Simulation summary

Formula & System & Functional & Remark & Result \\
\hline
α-cristobalite SiO$_{2}$(101) with 4.9 Q³ silanols/nm² & C atom (in a molecule with no bond to the surface; bonded to 3 H and N; one of 4 alike) of intact adsorbed Mo(NtBu)2(NMe2)2, 0.61 nm⁻² coverage & r2SCAN ΔSCF on r2SCAN+rVV10 geometries & not checked against measurements & C 1s core-level shift (CLS) vs. C bonded to 3 H and N in gas-phase Mo(NtBu)2(NMe2)2 0.48 eV; initial-state part of the C 1s shift (relative to C bonded to 3 H and N in gaseous Mo(NtBu)2(NMe2)2) 1.06 eV; final-state (screening) part of the C 1s shift (relative to C bonded to 3 H and N in gaseous Mo(NtBu)2(NMe2)2) -0.58 eV \\
hydroxylated m-ZrO$_{2}$($\bar{1}$11) with 2.3 terminal OH, 2.3 bridging OH and 2.3 H$_{2}$O per nm² & C atom (in C9H24HfN3; bonded to 2 H, N and C; one of 3 alike) of the adsorbed product of the step O-H* + Hf(NEtMe)4 → O-Hf(NEtMe)3* + HNEtMe, 0.75 nm⁻² coverage & HSE06 ΔSCF on r2SCAN+rVV10 geometries & not checked against measurements; the product may have lower forms & C 1s core-level shift with respect to C bound to 2 H, N and C in gaseous TEMAH -0.82 eV \\
clean β-Ga$_{2}$O$_{3}$(010) surface & C atom (in C4H12N2Si; bonded to 3 H and N; C-N 1.49 Å; one of 3 alike) of reacted SiH(NMe2)3 (split into C4H12N2Si (on Ga and O), H (on Ga) and C2H6N (on Ga)), 0.73 nm⁻² coverage & PBEsol ΔSCF on r2SCAN+rVV10 geometries & not checked against measurements; the surface is metastable, as it has a lower form; other products may be lower & C 1s XPS chemical shift vs. gas-phase SiH[N(CH3)2]3 (C bonded to 3 H and N) 0.25 eV \\
surface-hydroxylated (0001) α-Al$_{2}$O$_{3}$ (areal density of bridging OH = 15.3 nm⁻²) & C atom (in a molecule with no bond to the surface; bonded to 2 H, N and C; one of 8 alike) of intact adsorbed Hf(NEt2)4, 0.73 nm⁻² coverage & r2SCAN ΔSCF on r2SCAN+rVV10 geometries & not checked against measurements & core-level C 1s binding-energy shift (relative to C bonded to 2 H, N and C in gaseous Hf(NEt2)4, a mean over 8 such atoms) -0.74 eV; initial-state part of the C 1s shift (relative to C bonded to 2 H, N and C in gaseous Hf(NEt2)4, a mean over 8 such atoms) 0.02 eV; final-state (screening) part of the C 1s shift (relative to C bonded to 2 H, N and C in gaseous Hf(NEt2)4, a mean over 8 such atoms) -0.76 eV \\